First-principles data

compound & symmetry & method & result \\
\hline
AlGa$_{12}$Zn$_6$ & #148 & DFT-r2SCAN & average volume of zinc atoms by Bader partitioning 15.9 Å^3; average volume of gallium atoms by Bader partitioning 18.9 Å^3; average volume of aluminum atoms by Bader partitioning 12.9 Å^3 \\
CeRb$_4$Te$_8$Y$_3$ & #166 & r²SCAN+rVV10 & average volume of rubidium atoms by Bader partitioning 29.8 Å^3; average volume of cerium atoms by Bader partitioning 22.7 Å^3; average volume of yttrium atoms by Bader partitioning 16.8 Å^3; average volume of tellurium atoms by Bader partitioning 51.1 Å^3 \\
CGe$_3$Nb$_5$ & #193 & DFT-r2SCAN & average volume of niobium atoms by Bader partitioning 14.2 Å^3; average volume of germanium atoms by Bader partitioning 18.8 Å^3; average volume of carbon atoms by Bader partitioning 10.8 Å^3 \\
Al$_2$MgPt$_2$Sr & #164 & DFT-r2SCAN & average volume of strontium atoms by Bader partitioning 20.0 Å^3; average volume of magnesium atoms by Bader partitioning 5.5 Å^3; average volume of platinum atoms by Bader partitioning 37.9 Å^3; average volume of aluminum atoms by Bader partitioning 10.6 Å^3 \\
BaSr2Mg2In2 & R-3m & DFT-r2SCAN & average volume of barium atoms by Bader partitioning 33.9 Å^3; average volume of strontium atoms by Bader partitioning 25.5 Å^3; average volume of magnesium atoms by Bader partitioning 17.1 Å^3; average volume of indium atoms by Bader partitioning 67.1 Å^3 \\
O$_6$PaTlW & #74 & DFT-r2SCAN & average volume of thallium atoms by Bader partitioning 36.6 Å^3; average volume of protactinium atoms by Bader partitioning 15.9 Å^3; average volume of tungsten atoms by Bader partitioning 8.6 Å^3; average volume of oxygen atoms by Bader partitioning 16.0 Å^3 \\
Hg(AsF6)F & P21/c & r²SCAN+rVV10 & average volume of mercury atoms by Bader partitioning 18.0 Å^3; average volume of arsenic atoms by Bader partitioning 5.0 Å^3; average volume of fluorine atoms by Bader partitioning 13.9 Å^3 \\
BaCa$_2$Ga$_2$ & #12 & DFT-r2SCAN & average volume of barium atoms by Bader partitioning 35.6 Å^3; average volume of calcium atoms by Bader partitioning 26.2 Å^3; average volume of gallium atoms by Bader partitioning 41.9 Å^3 \\
Rh$_5$Sc$_2$Si$_2$Zr & #127 & DFT-r2SCAN & average volume of scandium atoms by Bader partitioning 10.6 Å^3; average volume of zirconium atoms by Bader partitioning 13.2 Å^3; average volume of rhodium atoms by Bader partitioning 20.2 Å^3; average volume of silicon atoms by Bader partitioning 11.1 Å^3 \\
MoO3 & Pm-3m & DFT-r2SCAN & average volume of molybdenum atoms by Bader partitioning 8.4 Å^3; average volume of oxygen atoms by Bader partitioning 14.6 Å^3 \\
Ir$_3$Mn$_2$Rh$_4$ & #12 & DFT-r2SCAN & average volume of manganese atoms by Bader partitioning 9.5 Å^3; average volume of rhodium atoms by Bader partitioning 14.2 Å^3; average volume of iridium atoms by Bader partitioning 16.1 Å^3 \\
ScNb2Ge2 & P4/mbm & DFT-r2SCAN & average volume of scandium atoms by Bader partitioning 11.2 Å^3; average volume of niobium atoms by Bader partitioning 17.8 Å^3; average volume of germanium atoms by Bader partitioning 19.9 Å^3 \\